Within SevenNet-0 (machine-learned potential), Ta2AgAl3 [P63/mmc] is found to have a shear modulus (VRH average) of 43.92 GPa, an aggregate Young's modulus Y (VRH) of 119.1 GPa, an elastic constant C11 of 211.9 GPa, an elastic constant C12 of 87.98 GPa, an elastic constant C13 of 101.6 GPa and an elastic constant C33 of 239.4 GPa.
The (1 0 0) surface plane of tetragonal FePdOTe [#129] (5.8 Å film) was studied in DFT (r2SCAN), where its WF equals 4.42 eV.
monoclinic SnHf₂Se₅Te [#8] was studied in rVV10, where its ΔE_f equals -0.86 eV per atom.
Within BLYP, cubic CoRuVMg [#216] is found to have a density of states within about 0.4 eV of the Fermi energy of 0.577 states/eV per atom.
PbRuTeO6 [P312] was studied in hybrid DFT (HSE06), where its theoretical largest spacing between adjacent energy levels near the Fermi level equals 1.430 eV, its theoretical HOMO-LUMO energy gap ΔE_HL equals 1.430 eV and its maximum atom-resolved spin moment equals 1.537 μ_B.
Within DFT-PBEsol, the (0 0 1) surface plane of monoclinic Ga₄SiO₈ [#12] (15.1 Å film) is found to have an E_vac − E_VBM of 6.71 eV.
Sb substituting for Sn (6-fold site) in CuMn2Sn2 [P2/c] (1 in 12) was studied in DFT-PBEsol, where its substitution energy E_sub equals -0.08 eV.
P substituting for S (site 3 of 3) in Hf2PtS6 [P-3m1] (1 in 24) was studied in rVV10, where its theoretical largest spacing between adjacent energy levels near the Fermi level equals 0.424 eV and its theoretical HOMO-LUMO energy gap ΔE_HL equals 0.000 eV.
The Hg(Ga) defect (site 2 of 3) in tetragonal AlGa₂Ag₃Se₆ [#82] (1 in 4) was studied in HSE12s, where its theoretical largest spacing between adjacent energy levels near the Fermi level equals 1.658 eV and its theoretical HOMO-LUMO energy gap ΔE_HL equals 0.000 eV.
The (0 1 0) surface plane of monoclinic AlGa₄P₃Sb₂ [#8] (6.1 Å film) was studied in optPBE-vdW (remark: doubtful: it includes the strain energy of another functional's geometry), where its surface energy σ equals 0.73 J/m2.
Within MS0, the As(In) defect in CuAl2-type In₂Ag (1 in 16) is found to have a density of states within about 0.4 eV of the Fermi energy of 0.349 states/eV per atom.
orthorhombic Ni₃CoY₂As₄ [#21] was studied in PBEsol+DMFT, where its largest screened d-shell local moment in the paramagnetic phase equals 0.638 μ_B and its maximum equal-time d-shell moment equals 1.486 μ_B.
Within r2SCAN+rVV10, Cd substituting for Zn (next to 8 Sc and 6 Zn) in Sc5FeZn4 [P4/mmm] (1 in 16) is found to have a density of states within about 0.4 eV of the Fermi energy of 0.691 states/eV per atom.
Within DFT-PBEsol, rhombohedral SnVO₂ [#166] is found to have an elastic constant C33 of 263.0 GPa, an elastic constant C44 of 23.86 GPa and a maximum atom-resolved spin moment of 1.529 μ_B.
Within r2SCAN+SOC, the Mg(In) defect (site 1 of 3) in tetragonal In₆Ir [#123] (1 in 24) (remark: doubtful: it includes the strain energy of another functional's geometry) is found to have a substitution energy E_sub of -0.35 eV.
The neutral Yᵢ defect in rhombohedral YCaSeS [#160] (28-atom cell) was studied in DFT (r2SCAN), where its density of states within about 0.4 eV of the Fermi energy equals 0.328 states/eV per atom.